Calculations on BH2F adsorbed on Ru(0001) with detailed balance with unit sticking on r2SCAN+rVV10//rev-vdW-DF2 (remark: the same calculation in rev-vdW-DF2 missed its lab check on binding energies; a bond is so stretched that an adsorbate may be little more than its pieces) yield a log10 of the desorption rate constant in s⁻¹ at 200 °C of -11.5, a log10 of the desorption rate constant in s⁻¹ at 300 °C of -6.7 and a log10 of the desorption rate constant in s⁻¹ at 400 °C of -3.4. Calculations on O$_2$ adsorbed on tetragonal MoSi$_2$(110) with mixed Mo/Si termination with detailed balance with unit sticking on r2SCAN+rVV10//rev-vdW-DF2 (remark: the same calculation in rev-vdW-DF2 missed its lab check on binding energies; some starts fell apart, so it may be short-lived) yield a log10 of the desorption rate constant in s⁻¹ at 200 °C of -11.5, a log10 of the desorption rate constant in s⁻¹ at 300 °C of -6.6 and a log10 of the desorption rate constant in s⁻¹ at 400 °C of -3.2. With detailed balance with unit sticking on r2SCAN+rVV10//rev-vdW-DF2, we obtain for SiH$_2$F$_2$/Ir(211) (remark: the same calculation in rev-vdW-DF2 missed its lab check on binding energies; some starts fell apart, so it may be short-lived) a log10 of the desorption rate constant in s⁻¹ at 200 °C of 10.8, a log10 of the desorption rate constant in s⁻¹ at 300 °C of 11.4 and a log10 of the desorption rate constant in s⁻¹ at 400 °C of 11.8. Calculations on the C(CO)CHCHCHCH ring adsorbed on Rh(211) with detailed balance with unit sticking on rev-vdW-DF2 (remark: this method missed its lab check on binding energies) yield a log10 of the desorption rate constant in s⁻¹ at 200 °C of -20.7, a log10 of the desorption rate constant in s⁻¹ at 300 °C of -13.7 and a log10 of the desorption rate constant in s⁻¹ at 400 °C of -8.9. With detailed balance with unit sticking on optB88-vdW//rev-vdW-DF2, we obtain for HMe-amd adsorbed on Al-terminated RuAl(100) (HMe-amd: N,N'-dimethylacetamidine) (remark: the same calculation in rev-vdW-DF2 missed its lab check on binding energies) a log10 of the desorption rate constant in s⁻¹ at 200 °C of -1.8, a log10 of the desorption rate constant in s⁻¹ at 300 °C of 2.0 and a log10 of the desorption rate constant in s⁻¹ at 400 °C of 4.6. Calculations on CH3CHCHC(CH3)O adsorbed on Co/Si-terminated CoSi2(110) with detailed balance with unit sticking on rev-vdW-DF2 (remark: this method missed its lab check on binding energies) yield a log10 of the desorption rate constant in s⁻¹ at 200 °C of -2.8, a log10 of the desorption rate constant in s⁻¹ at 300 °C of 1.1 and a log10 of the desorption rate constant in s⁻¹ at 400 °C of 3.8. With detailed balance with unit sticking on optB88-vdW//rev-vdW-DF2, we obtain for CH$_3$CCH on Si-terminated C54-TiSi$_2$(111) (remark: the same calculation in rev-vdW-DF2 missed its lab check on binding energies) a log10 of the desorption rate constant in s⁻¹ at 200 °C of -6.4, a log10 of the desorption rate constant in s⁻¹ at 300 °C of -2.3 and a log10 of the desorption rate constant in s⁻¹ at 400 °C of 0.7. With detailed balance with unit sticking on rev-vdW-DF2, we obtain for AlI(N(CH$_3$)$_2$)2 adsorbed on the mixed Al–Sc termination of Al$_3$Sc(111) (remark: this method missed its lab check on binding energies; some starts fell apart, so it may be short-lived) a log10 of the desorption rate constant in s⁻¹ at 200 °C of -2.8, a log10 of the desorption rate constant in s⁻¹ at 300 °C of 1.1 and a log10 of the desorption rate constant in s⁻¹ at 400 °C of 3.8.